Calculations on tetragonal Ru2AlGe (No. 123) with RPA@r2SCAN (remark: doubtful: the cell and its end members may not have kept one structure) yield a mixing energy relative to RuAl and RuGe in the Pm-3m structure of -39.07 meV atom⁻¹.